According to PBEsol, Bi2 Co1 O6 in No. 162 (remark: doubtful) has a V/N of 12.1 Å³ per atom. According to HSE06, Pr2O2S in P-3m1 has a largest local spin magnetic moment μ$_{spin}$ of 1.892 Bohr magnetons. At the PBEsol level, F6 Zn1 Zr1 in No. 163 shows a G$_{VRH}$ of 25.73 GPa, a Young's modulus (Voigt–Reuss–Hill average) of 56.86 GPa, a single-crystal elastic constant C11 of 41.36 GPa, a single-crystal elastic constant C12 of 3.28 GPa and a single-crystal elastic constant C13 of 16.19 GPa. According to PBEsol, Li1 Lu2 O6 Os1 in No. 14 has a mass per unit volume of 9.750 g/cm^3, a mean nearest-neighbour distance of 2.021 angstrom, an a-axis length of 5.180 angstrom, a length of lattice vector b of 5.594 angstrom, a unit cell dimension c of 9.049 angstrom and a ∠(a, c) of the conventional cell of 123.3 degrees. According to GFN1-xTB (tight binding), Ge1 Si5 in No. 13 (+2% biaxial strain in the (001) plane) (remark: doubtful: the gap is so narrow that the bands may be inverted) has an electron band mass of 0.31 m₀. According to PBEsol, Fe2 Mn2 Ni1 Pd1 Pt2 in No. 12 has a formation energy per atom of -0.08 eV atom⁻¹. At the PBEsol level, Cr1 Pd1 in No. 123 shows a magnetic moment per atom of 0.00 μB per atom. At the r2SCAN level, S1 Zr2 in No. 194 shows a V/N of 20.4 Å³ per atom.